DFT results

| Compound | Symmetry | Case | Method | Result |
|---|---|---|---|---|
| AgMn<sub>2</sub>InTe<sub>4</sub> | I-42m | under biaxial strain of +1.5% in the (001) plane, other dimensions fixed | PBEsol+U | net moment 0.00 μB/atom |
| AgBiS | Pnma | - | DFT-HSE06 | calculated band gap 0.60 eV |